cleavage of hydrogen from surface-bound COH, with CO and H both staying adsorbed, on Mo5Si3(110) terminated by silicon | harmonic transition-state theory on rev-vdW-DF2 (remark: this method missed its lab check on barriers) | log10(kf/s⁻¹) at 200 °C: 3.5 | log10(kf/s⁻¹) at 300 °C: 5.1 | log10(kf/s⁻¹) at 400 °C: 6.3 | base-10 logarithm of the per-site reverse rate constant in s⁻¹ at 300 °C and unit coverages: -3.4